1. (101) surface of α-cristobalite SiO2 with 4.9 Q³ silanols per nm², reaction O-Zr(MeCp)2(OMe)* + H2O → O-Zr(MeCp)2(OH)* + MeOH (co-reactant's ligand exchange; following O-H* + Zr(MeCp)2Me(OMe) → O-Zr(MeCp)2(OMe)* + CH4; the grafted Zr is bonded to one O of the surface), in-plane supercell area of 1.63 nm²: r2SCAN+rVV10 (remark: not checked against measurements) E(pre-reaction complex) − E(surface) − E(gas-phase reactant) -0.52 eV, overall reaction energy ΔE (isolated reactants → isolated products) 0.03 eV, energy of reaction ΔEr at the most favourable site studied (reactants and products both separated) -0.05 eV, relative energy of the adsorbed product state before desorption (separated reactants = 0) -0.43 eV, gaseous product desorption energy 0.47 eV